DFT results

Crystal  Symmetry  System  Theory  Remark  Result  expt.
CdS (cadmium monosulfide)  P63mc  N_S, site 2b at 1/3 2/3 0.96  r²SCAN+rVV10 with HSE06 band edges  -  charge-state transition level (+3/+2) referenced to the VBM 0.07 eV; charge-state transition level (+3/+2) under the CBM 2.10 eV; charge-state transition level (0/−1) referenced to the VBM 0.70 eV; charge-state transition level (0/−1) under the CBM 1.47 eV  -
Cd2 Hg1 Te3  Cmc21  Te_i, in the growth that favours it most  r²SCAN+rVV10 with HSE06 band edges  -  defect formation energy E^f for a mid-gap Fermi level 1.46 eV  -
B1 Mg2  R3m  (01-12) surface plane, outermost layer B, subsurface Mg  r²SCAN  -  workfunction 3.85 eV  -
NiTiVS4  Imma  (001) surface, ending in Ni over V2S4  r²SCAN  -  workfunction 5.17 eV  -
Zr3TaC4  Pm-3m  (110) surface, ending in half a plane of Zr2C2 over ZrTaC2  r²SCAN  -  surface energy γ 2.40 J m⁻²  -
Cs4 H10 Mg3  Cmce  K_Cs, site 8f at 0 0.05 0.36, in equilibrium with the phases into which the crystal would decompose  r²SCAN with HSE06 band edges  -  defect formation energy E^f for a mid-gap Fermi level 0.17 eV  -
HfSiO4  I41/amd  B on Si's site next to Si on Hf's site  r²SCAN  the host may rearrange around B_Si–Si_Hf(+2)  metastable charge-state transition level (+2/+1) referenced to the VBM -0.07 eV  -
wurtzite ZnO  P63mc  Ga on Zn's site next to Si on Zn's site  PBE0  -  binding energy (positive means attraction) for Ga_Zn (q = +1) + Si_Zn (q = +2) ⇌ (Ga_Zn-Si_Zn) (q = +3) -1.10 eV  -
Cs2GeCl6 (caesium hexachlorogermanate)  Fm-3m  (331) surface plane, outermost layer 2 Cl, subsurface CsCl, from the bulk band edges  HSE  -  electron affinity 4.42 eV  -
AlN (aluminium nitride)  -  V_N–H_i  HSE  -  binding energy (positive means attraction) for Fermi energy at the conduction band edge 0.23 eV; binding energy (positive means attraction) for neutral pair from neutral constituents 3.30 eV  -
Al7 Ga1 N8  Cm  N vacancy diffusion, ion charge: -3, path: the easiest  r²SCAN on a learned potential's paths  -  barrier height for migration 3.00 eV  -
Rb (elemental rubidium)  Im-3m  (110) surface plane, outermost layer Rb, subsurface Rb  r²SCAN  -  workfunction 2.24 eV  Rb (bcc, Im-3m): work function = 2.09 eV